First-principles data

CoNiSi (space group Pnma, No. 62), P = 5 GPa by PBEsol → average volume per atom 10.2 Å³ per atom
Co8Mn3AlGa4 (space group Pm-3m, No. 221) by r2SCAN → theoretical energy band gap 0.00 eV
C18H12 (space group C2/c) by HSE06+D3 → shortest C–neighbor distance in the first coordination shell 1.080 angstrom, first-shell C bond distance (max.) 1.443 angstrom
VRu2HfN4 (space group P3m1, No. 156) by PBEsol → theoretical energy band gap 0.00 eV
In4BP5 (space group R3m) by optB88-vdW → D(E) averaged from about 0.2 eV below to about 0.2 eV above EF 0.033 states/eV per atom
Fe3Sn2 (space group R-3m, No. 166), +2% [0001] uniaxial strain by PET-OMat-S (machine-learned potential) → average volume per atom 16.5 Å³ per atom
MnCoFe2 (space group P4/mmm, No. 123), +1.5% [001] uniaxial strain by PBEsol → orbital moment of the most magnetic element 0.049 μB, energy relative to the unstrained structure 1.098 meV atom⁻¹, tension-positive uniaxial stress 2.130 GPa
CaAu2GeS2Se2 (space group C2, No. 5), under biaxial strain of -1.2% in the (100) plane by HSE06+D3 → CBM effective mass 0.29 m0
UNi6Ge6 (space group P6/mmm, No. 191) by HSE06 → theoretical energy band gap 0.00 eV
infinite-layer nickelate GdNiO2 by HISS → D(E) averaged from about 0.2 eV below to about 0.2 eV above EF 0.055 states/eV per atom, degree of spin polarisation around EF 84.91 %, G_VRH 71.93 GPa, polycrystalline Young's modulus (Hill) 189.5 GPa, elastic stiffness constant C11 375.4 GPa, elastic stiffness constant C12 166.6 GPa
CdCoF5 (space group Immm), spins alternating (001) planes by HSE06 → average volume per atom 14.4 Å³ per atom
Cd3HgZn4S8 (space group R3m, No. 160) by HSE06 → E_form -0.75 eV/atom
Ce2Cu2Cd (space group Immm, No. 71) by PBEsol → average volume per atom 20.6 Å³ per atom
β′-TiCu4, under biaxial strain of +4.5% in the (001) plane by PET-OMat-S (machine-learned potential) → energy relative to the unstrained structure 11.13 meV atom⁻¹, average in-plane normal stress (+ tensile, − compressive) 2.572 GPa
CaS2 (space group Pna21, No. 33) by OFR2 → E_form -1.47 eV/atom
Zn3HfSe2Br6 (space group P21/c, No. 14) by PBEsol → ⟨d⟩ from the Zn site to its 2 NNs 2.396 angstrom